Computed values

A freestanding sheet of MoSnS2Se2 was studied in DFT-r2SCAN, where its ⟨dNN⟩ equals 2.473 Å, its thickness excluding van der Waals radii equals 2.977 Å, its a-axis lattice constant equals 3.533 Å, its length of lattice vector b equals 6.642 Å and its ⟨dNN⟩ (Mo site, 6-fold coordination) equals 2.501 Å.
Within rev-vdW-DF2, trigonal Zr2STe3 in P-3m1 (on the lattice of Mo2STe3) is found to have a ⟨dNN⟩ of 2.761 Å and a ⟨dNN⟩ (Zr site, 6-fold coordination) of 2.798 Å.
HfNbO4 in P-4m2 (+2% uniaxial strain along [001], other dimensions held) was studied in DFT-PBEsol, where its ⟨dNN⟩ equals 2.041 Å, its d_min(Hf–first shell) equals 2.052 Å and its largest Hf–ligand distance in the first coordination shell equals 2.052 Å.
NaInS2 in R-3m (+3% biaxial strain in the (0001) plane, other dimensions held) was studied in DFT-PBEsol, where its ⟨dNN⟩ equals 2.741 Å, its d_min(In–first shell) equals 2.673 Å and its largest In–ligand distance in the first coordination shell equals 2.673 Å.
Within DFT-PBEsol, a freestanding sheet of GeMoO3 is found to have a ⟨dNN⟩ of 1.929 Å, a thickness excluding van der Waals radii of 4.566 Å, an a-axis lattice constant of 4.810 Å and a ⟨dNN⟩ (Mo site, 6-fold coordination) of 2.014 Å.
Within DFT-PBEsol, orthorhombic MgZnSnO4 in Imma (+3% biaxial strain in the (001) plane, other dimensions held) is found to have a ⟨dNN⟩ of 2.071 Å, a d_min(Zn–first shell) of 2.157 Å and a largest Zn–ligand distance in the first coordination shell of 2.192 Å.
Within DFT-PBE, RbCu4S3 in P4/mmm (+5.4% shear strain between [110] and [001]) is found to have a ⟨dNN⟩ of 2.462 Å, a d_min(Rb–first shell) of 3.338 Å and a largest Rb–ligand distance in the first coordination shell of 3.950 Å.
Within DFT-r2SCAN, a sheet of TaMoSe3Te is found to have a ⟨dNN⟩ of 2.586 Å, a thickness excluding van der Waals radii of 3.523 Å, an a-axis lattice constant of 3.465 Å, a length of lattice vector b of 6.008 Å and a ⟨dNN⟩ (Ta site, 6-fold coordination) of 2.619 Å.
Within DFT-PBEsol, TiSiC2 in P3m1 (-1.5% biaxial strain in the (11-20) plane, other dimensions held) is found to have a ⟨dNN⟩ of 1.910 Å, a d_min(Ti–first shell) of 1.952 Å and a largest Ti–ligand distance in the first coordination shell of 2.060 Å.
orthorhombic ZrSnO4 in Cmmm (-3% biaxial strain in the (010) plane, other dimensions held) was studied in DFT-PBEsol, where its ⟨dNN⟩ equals 2.022 Å, its d_min(Sn–first shell) equals 1.996 Å and its largest Sn–ligand distance in the first coordination shell equals 2.057 Å.
Within DFT-PBEsol, cubic CuRuRhNi in F-43m (on the lattice of CuRuCoNi) is found to have a ⟨dNN⟩ of 2.477 Å and a ⟨dNN⟩ (Rh site, 8-fold coordination) of 2.477 Å.
Within DFT-PBEsol, orthorhombic CoAg in Cmmm (on the lattice of CoCu) is found to have a ⟨dNN⟩ of 2.397 Å and a ⟨dNN⟩ (Ag site, 12-fold coordination) of 2.503 Å.
Ga5AlN2P4 in Cm (-3% uniaxial strain along [010], other dimensions held) was studied in DFT-PBEsol, where its ⟨dNN⟩ equals 2.111 Å, its d_min(N–first shell) equals 1.963 Å and its largest N–ligand distance in the first coordination shell equals 2.044 Å.
Li4Fe3NiO8 in R-3m (-3.6% biaxial strain in the (0001) plane, other dimensions held) was studied in DFT-PBEsol, where its ⟨dNN⟩ equals 1.927 Å, its d_min(Ni–first shell) equals 1.941 Å and its largest Ni–ligand distance in the first coordination shell equals 1.941 Å.
Within rVV10, Sn2SSe in Amm2 (on the lattice of Pb2SSe) is found to have a ⟨dNN⟩ of 2.684 Å and a ⟨dNN⟩ (Sn site, 5-fold coordination) of 3.003 Å.
orthorhombic Pt2Si in Pnma (on the lattice of Ni2Si) was studied in DFT-PBEsol, where its ⟨dNN⟩ equals 2.271 Å and its ⟨dNN⟩ (Pt site, 13-fold coordination) equals 2.528 Å.
Within PBE+D3(BJ), orthorhombic Ru2Br3I3 in Amm2 (+2.4% biaxial strain in the (100) plane, other dimensions held) is found to have a ⟨dNN⟩ of 2.583 Å, a d_min(Ru–first shell) of 2.540 Å and a largest Ru–ligand distance in the first coordination shell of 2.989 Å.
Within DFT-PBEsol, a freestanding sheet of LiBiBr4 (-0.5% biaxial strain in its plane) is found to have a ⟨dNN⟩ of 2.772 Å, a thickness excluding van der Waals radii of 3.369 Å, a d_min(Bi–first shell) of 2.818 Å and a largest Bi–ligand distance in the first coordination shell of 2.884 Å.
Within DFT-r2SCAN, trigonal Mg3Cd3SeTe5 in P3m1 (+3.6% biaxial strain in the (10-10) plane, other dimensions held) is found to have a ⟨dNN⟩ of 2.811 Å, a d_min(Cd–first shell) of 2.775 Å and a largest Cd–ligand distance in the first coordination shell of 2.919 Å.
orthorhombic ZrW3Si4 in Cmc2_1 (on the lattice of ZrTi3Si4) was studied in DFT-r2SCAN, where its ⟨dNN⟩ equals 2.491 Å and its ⟨dNN⟩ (W site, 7-fold coordination) equals 2.671 Å.
Co4SiGe3 in R3 (+2% biaxial strain in the (0001) plane, other dimensions held) was studied in DFT-PBEsol, where its ⟨dNN⟩ equals 2.340 Å, its d_min(Co–first shell) equals 2.291 Å and its largest Co–ligand distance in the first coordination shell equals 2.866 Å.
hexagonal Mn3Ir in P6_3/mmc (+5.4% shear strain between [1-100] and [0001]) was studied in DFT-PBE, where its ⟨dNN⟩ equals 2.426 Å, its d_min(Ir–first shell) equals 2.514 Å and its largest Ir–ligand distance in the first coordination shell equals 2.632 Å.
Within DFT-PBE, In4Ga3AlN8 in Pm (+3% shear strain between [001] and [010]) is found to have a ⟨dNN⟩ of 2.011 Å, a d_min(In–first shell) of 2.109 Å and a largest In–ligand distance in the first coordination shell of 2.240 Å.
Ti3VO8 in Immm (+1% uniaxial strain along [010], other dimensions held) was studied in DFT-PBE, where its ⟨dNN⟩ equals 1.945 Å, its d_min(O–first shell) equals 1.922 Å and its largest O–ligand distance in the first coordination shell equals 2.010 Å.